Calculated properties

[r²SCAN] BaZnIn (No. 194): ħω_p = 2.52 eV, root mean square (RMS) electron velocity on the Fermi surface = 5.61 ×10⁵ m/s, λ × ρ0 = 48.3 ×10⁻¹⁶ Ω m², ωp,min = 2.30 eV, ωp,max = 2.90 eV, ρλ product along the best axis = 37.6 ×10⁻¹⁶ Ω m²
[r²SCAN] SrAlSi (No. 109): ħω_p = 3.79 eV, root mean square (RMS) electron velocity on the Fermi surface = 5.69 ×10⁵ m/s, λ × ρ0 = 20.1 ×10⁻¹⁶ Ω m², ωp,min = 3.34 eV, ωp,max = 3.99 eV, ρλ product along the best axis = 18.8 ×10⁻¹⁶ Ω m²
[r²SCAN] Sc3Mg2Ir (No. 65): ħω_p = 2.45 eV, root mean square (RMS) electron velocity on the Fermi surface = 2.88 ×10⁵ m/s, λ × ρ0 = 25.7 ×10⁻¹⁶ Ω m², ωp,min = 2.12 eV, ωp,max = 2.67 eV, ρλ product along the best axis = 22.5 ×10⁻¹⁶ Ω m²
[r²SCAN] NbNi6Al (No. 187): ħω_p = 1.80 eV, root mean square (RMS) electron velocity on the Fermi surface = 2.19 ×10⁵ m/s, λ × ρ0 = 41.7 ×10⁻¹⁶ Ω m², ωp,min = 1.73 eV, ωp,max = 1.92 eV, ρλ product along the best axis = 28.3 ×10⁻¹⁶ Ω m²
[r²SCAN] ScIr2Ga3 (No. 63): ħω_p = 4.52 eV, root mean square (RMS) electron velocity on the Fermi surface = 6.09 ×10⁵ m/s, λ × ρ0 = 15.5 ×10⁻¹⁶ Ω m², ωp,min = 3.76 eV, ωp,max = 5.34 eV, ρλ product along the best axis = 12.2 ×10⁻¹⁶ Ω m²
[r2SCAN+rVV10] SbSe2 (Cmcm): ħω_p = 3.57 eV, root mean square (RMS) electron velocity on the Fermi surface = 5.23 ×10⁵ m/s, λ × ρ0 = 24.0 ×10⁻¹⁶ Ω m², ωp,min = 2.59 eV, ωp,max = 4.85 eV, ρλ product along the best axis = 18.4 ×10⁻¹⁶ Ω m²
[r²SCAN] Hf3CBi (No. 63): ħω_p = 3.18 eV, root mean square (RMS) electron velocity on the Fermi surface = 4.17 ×10⁵ m/s, λ × ρ0 = 21.5 ×10⁻¹⁶ Ω m², ωp,min = 2.63 eV, ωp,max = 3.70 eV, ρλ product along the best axis = 16.1 ×10⁻¹⁶ Ω m²
[r²SCAN] BaPdAsO6 (No. 149): ħω_p = 0.48 eV, root mean square (RMS) electron velocity on the Fermi surface = 0.80 ×10⁵ m/s, λ × ρ0 = 183 ×10⁻¹⁶ Ω m², ωp,min = 0.37 eV, ωp,max = 0.53 eV, ρλ product along the best axis = 164 ×10⁻¹⁶ Ω m²
[r²SCAN] inverse Heusler Mn2CoSi (No. 216): ħω_p = 3.00 eV, root mean square (RMS) electron velocity on the Fermi surface = 2.91 ×10⁵ m/s, λ × ρ0 = 16.9 ×10⁻¹⁶ Ω m², transport spin polarisation = 100 %
[r2SCAN+rVV10] Rb2IrBr2Cl4 (No. 139): ħω_p = 1.29 eV, root mean square (RMS) electron velocity on the Fermi surface = 1.70 ×10⁵ m/s, λ × ρ0 = 55.2 ×10⁻¹⁶ Ω m², ωp,min = 1.26 eV, ωp,max = 1.35 eV, ρλ product along the best axis = 50.2 ×10⁻¹⁶ Ω m²
[r²SCAN] MnPdP (No. 189): ħω_p = 1.88 eV, root mean square (RMS) electron velocity on the Fermi surface = 2.16 ×10⁵ m/s, λ × ρ0 = 32.6 ×10⁻¹⁶ Ω m², ωp,min = 1.61 eV, ωp,max = 2.32 eV, ρλ product along the best axis = 22.6 ×10⁻¹⁶ Ω m²
[r²SCAN] Hf3Pd2Al4 (C2/m): ħω_p = 3.21 eV, root mean square (RMS) electron velocity on the Fermi surface = 3.49 ×10⁵ m/s, λ × ρ0 = 17.8 ×10⁻¹⁶ Ω m², ωp,min = 2.82 eV, ωp,max = 3.80 eV, ρλ product along the best axis = 12.9 ×10⁻¹⁶ Ω m²